First-principles data

* Bi4Sb3Te(0001) slab (P-3m1, no. 164): r2SCAN adsorption energy of intact CO2 (r²SCAN) -0.07 eV